First-principles data

## tantalum disilicide, film, in (0001) orientation,, approximately 9 Å thick, with As on the outermost Si sites
DFT (PBE) results
remark: doubtful
density of states within about 0.2 eV of the Fermi level: 0.293 states/eV per atom

## Al2PSb (space group R3m), (11-20) surface, 18.5 Å film
DFT (PBEsol) results
ionization energy: 4.74 eV

## Pt2Mo-type VNi2(0 1 0) slab, thickness t = 8.9 Å
DFT (LDA) results
surface energy: 3.80 J/m2

## Ga2 P1 Sb1 (space group P3m1)
PW91 results
density of states within about 0.2 eV of the Fermi level: 0.056 states/eV per atom

## Ba2 O6 Sn1 Zr1 (space group P4/mmm)
DFT (PBE) results
volume: 14.9 Å³/atom

## ScAlN2 (space group P3m1), neutral N vacancy (site 7 of 8), 48-atom cell
DFT (PBE) results
mean outward shift of the defect site's first shell of neighbours: -0.063 Å
largest shift of a host atom: 0.088 Å

## O8 Ti2 V1 W1 (space group Cmm2), neutral Ti monovacancy (v(Ti)) (site 1 of 2), 24-atom supercell, referenced to the pure elements
DFT (r2SCAN) results
remark: doubtful: it includes the strain energy of another functional's geometry
defect formation energy: 5.47 eV

## Al2 As1 P1 (space group P-4m2), neutral Al on the As site (AlAs), cell size N_atoms = 32
vdW-DF-cx results
remark: doubtful: the moment doesn't fit the electron count, so bands are partly filled on this k-mesh
net spin moment of the cell: 1.666 μB
largest spin moment on one atom: 0.478 μB

## Al1 Ga1 N1 P1 (space group R3m)
DFT (PBE) results
volume: 15.9 Å³/atom

## Bi4 Sb2 Te9 (space group Cm)
PBE+D3(BJ) results
energy of formation: -0.19 eV/atom

## C2 Ca1 Mg1 N4(0 1 0) slab (space group C2/m), thickness t = 6.9 Å
DFT (PBE) results
computed band gap: 3.32 eV

## BaSrTi2O6 (space group Pmm2)
DFT (PBEsol) results
volume: 12.2 Å³/atom

## Li6Sb2Se3S3 (space group P1)
DFT (PBE) results
energy of formation: -0.92 eV/atom

## Ir1 Mn6 Pt1 (space group P-6m2), at a (0001) biaxial strain of +1%
DFT (PBE) results
density of states within about 0.4 eV of the Fermi level: 0.922 states/eV per atom

## Al3 In1 Sb4 (space group P-43m), neutral In monovacancy (VIn), cell size N_atoms = 32
revPBE+D3 results
computed widest gap near the Fermi level: 0.890 eV
computed gap between filled and empty levels: 0.000 eV

## Pb6SSe3Te2 (space group P3m1), Sb substituting for Pb (site 6 of 6), 1 in 18
AM05 results
remark: doubtful: it includes the strain energy of another functional's geometry
substitution energy: 1.33 eV